Computed values

compound  symmetry  functional  computed minimum direct energy gap [eV]  computed band gap in the presence of spin-orbit coupling [eV]  computed minimum vertical band gap in the presence of SOC [eV]
LiAc2TaS6  R-3  HSE06  1.79  1.70  1.75
Mg2GaSbN4  Pmn21  HSE06  2.64  2.64  2.64